According to r2SCAN+U, CoLi$_{3}$NaTeO$_{6}$ [C2, monoclinic] has a band gap pressure coefficient of 18.0 meV/GPa, a calculated ∂E$_{g}$/∂(ln V) of -1.68 eV, a calculated direct band gap deformation potential ∂E$_{g}$,dir/∂ln V of -1.78 eV, a fractional change in magnetic moment per fractional change in volume of -0.02 and a B of 93.3 GPa.

At the HSE06 hybrid DFT level, Rb3V3O8 [P-3m1] shows a calculated minimum direct energy gap of 2.84 eV.

According to r2SCAN+U, Mn$_{3}$Si$_{3}$O$_{10}$ [C2/c, monoclinic] has an energy separation to the next valence band of the same spin of 0.31 eV.

According to r2SCAN+U, RhFeTeO$_{6}$ [P4$_{2}$nm, tetragonal] has a largest magnetic moment from the spin density integrated over an atomic sphere of 3.98 μB and an E(best non-AM order) − E(best AM order) of -12 meV per magnetic atom.